DFT results

According to r2SCAN+rVV10, P63mc MgTe(10-10) on Pnma CsPbBr3(010) has an ideal work of separation of 0.511 J/m², a shortest film–substrate distance of 2.56 angstrom and an interface dipole potential of 0.335 eV.
At the r2SCAN+rVV10 with HSE06 band edges level, P-3m1 MgCl2(0001) on F-43m BeTe(110) shows a valence band offset ΔE_v (positive if lower in BeTe) of -3.53 eV and a conduction band offset ΔE_c (positive if lower in BeTe) of 1.09 eV.
According to r2SCAN+rVV10, P-6m2 WC(10-10) on P41212 Ti5Si4(100) has an ideal work of separation of 4.30 J/m², a shortest film–substrate distance of 1.82 angstrom and a Φ(WC) − Φ(Ti5Si4) of 1.69 eV.
At the HSE06 with spin-orbit coupling where it matters, over all directions level, Cd9O2S7 (space group P21, no. 4) shows an effective mass of electrons of 0.18 m_0.
At the r2SCAN level, the Pd2Si–AlAs(110) interface shows a specific interfacial energy of 1.04 J/m².
At the r2SCAN+rVV10 level, cubic BaSnO3(110) covered by cubic Cu(110), coincidence cell 2 shows a shortest film–substrate distance of 1.91 angstrom and an interface dipole potential of -0.132 eV.
According to r2SCAN+rVV10, 1L-ZrSe2 in contact with TaS2 has a work per unit area to rigidly separate the interface of 0.267 J/m², a monolayer–substrate separation of 3.31 angstrom, a WF of the contact of 6.13 eV and a vacuum level with the sheet relative to that without it of -0.179 eV.
According to r2SCAN+rVV10 with HSE06 band edges, tetragonal CuPN2(101) contacted by tetragonal RuO2(110) (remark: this method failed a lab check: a barrier's change between two metals on one substrate) has an electron Schottky barrier of 2.01 eV and a hole Schottky barrier of 1.28 eV.